First-principles data

formula  system  theory  remark  result
splitting of surface-bound BH$_2$N(C(CH$_3$)(NCH$_3$))(CH$_3$) into surface-bound BHN(C(CH$_3$)(NCH$_3$))(CH$_3$) and one hydrogen adatom on the (0001) face of ruthenium  -  harmonic transition-state theory on rev-vdW-DF2  this method missed its lab check on barriers  log10 of the forward rate constant in s⁻¹ at 200 °C 12.3; log10 of the forward rate constant in s⁻¹ at 300 °C 12.5; log10 of the forward rate constant in s⁻¹ at 400 °C 12.7; log₁₀(k_−1/s⁻¹), reverse step, per site with θ = 1 for each reacting adsorbate, T = 300 °C 10.7; reactive sticking coefficient at 300 °C (log10) 0.0
clean (100) surface of TiN  reaction [C2H6N]* + Mo(PhEt)2 → [C2H6N]Mo(PhEt)* + PhEt (Mo(PhEt)2 = bis(ethylbenzene)molybdenum) at a full inhibitor layer of bis(dimethylamino)dimethylsilane (bound by SiMe2(NMe2)2 → SiC4H12N* + C2H6N*; 1.1 per nm²), less one molecule per cell,, 1.78 nm² cell, gas at 10 Pa  transition-state theory on rev-vdW-DF2//r²SCAN+rVV10  not checked against measurements; a structure isn't fully relaxed; from a constrained structure, not a true saddle; its electronic state is in doubt; the separated products may be too high; the true top may be higher; with estimated vibrations  log10 of the net turnover frequency in s⁻¹ at 150 °C, neglecting competing reactions -18.8; log10 of the net turnover frequency in s⁻¹ at 250 °C, neglecting competing reactions -15.6; log10 of the net turnover frequency in s⁻¹ at 350 °C, neglecting competing reactions -13.4
WF$_6$ adsorbate on the clean (110) surface of tungsten  coverage 0.88 per nm², intact  rev-vdW-DF2  the same calculation in r2SCAN+rVV10 missed its lab check; at best metastable, as a reacted form is lower in r2SCAN+rVV10  E$_{ad}$ (negative values indicate attraction to the surface) -1.69 eV
a-InGaZnO$_4$ at a low density of 5.24 g/cm³  Ga atom (bonded to 4 O; 3.03 Å from the defect) at an O vacancy holding two H (charge 0; as two H on metals; the missing O was bonded to 2 In and 1 Ga; nearest metals Ga at 1.8 Å, In at 2.3 Å, In at 2.4 Å, Ga at 3.2 Å and Ga at 3.4 Å)  r2SCAN  not checked against measurements; a learned potential made the glass; with the core hole its sign may differ  Ga 1s XPS binding energy shift (initial-state approximation) referenced to the mean of all Ga sites in the defect-free film 0.14 eV; initial-state chemical shift of the Ga 1s XPS binding energy from the same atom's defect-free value 0.22 eV
H* + RuHF4* → H2* + RuF4* on Al-terminated RuAl(100)  -  harmonic transition-state theory on rev-vdW-DF2  this method missed its lab check on barriers  log10(k$_f$/s⁻¹) at 200 °C, per site at unit coverages -5.5; log10(k$_f$/s⁻¹) at 300 °C, per site at unit coverages -2.3; log10(k$_f$/s⁻¹) at 400 °C, per site at unit coverages 0.0; log₁₀(k_−1/s⁻¹), reverse step, per site with θ = 1 for each reacting adsorbate, T = 300 °C -4.7
decomposition of adsorbed SiBr$_2$CH$_3$ to adsorbed SiBrCH$_3$ and adsorbed Br on silicon-terminated HfSi(210) (indexed with b < c < a)  -  harmonic transition-state theory on RPBE//rev-vdW-DF2  -  log10 of the forward rate constant in s⁻¹ at 200 °C 12.2; log10 of the forward rate constant in s⁻¹ at 300 °C 12.3; log10 of the forward rate constant in s⁻¹ at 400 °C 12.4; log₁₀(k_−1/s⁻¹), reverse step, per site with θ = 1 for each reacting adsorbate, T = 300 °C 9.3
amorphous SiO$_2$ with 4.1 OH/nm²  reaction Mo(C6H6)2 → Mo(C6H6)* + C6H6, 1.45 nm² cell, gas at 10 Pa  transition-state theory on optB88-vdW//r²SCAN+rVV10  r2SCAN+rVV10 missed its lab check on sticking probabilities; a lower path may exist; one patch of a glass that a learned potential made; the products lie above the transition state; the slab has a lower form; with estimated vibrations  lg(k/s⁻¹) for the reaction starting from the adsorbed state, 250 °C -2.5
aqueous oxidation of the Si-Si bond of SiH-Si across the dimer of a nine-atom cage cut from Si(100) and capped with H (a cluster model of silicon) by peracetic acid  3 further explicit waters, etchant at 1 mol/L, one-step oxidation  r²SCAN-D4/SMD//B3LYP-D4  this method missed its lab check; the change with temperature is unreliable  log10 of the pseudo-first-order Eyring rate constant per bond in s⁻¹ at 80 °C and 1 mol/L etchant 0.5